Simulation summary

* AlN, Zn–Li defect pair (Zn_Al–Li_Al), charge 0, spin 3/2, about Cs symmetry, nucleus: Zn with 4 N at 1.98 to 2.04 Å, part of the defect, 3.78 Å from the atom with the most spin: hybrid DFT (HSE06) (remark: the isotropic part lacks core polarization) a_iso(⁶⁷Zn) -11.0 MHz, ⁶⁷Zn dipolar hyperfine coupling T (A∥ = a_iso + 2T) 2.26 MHz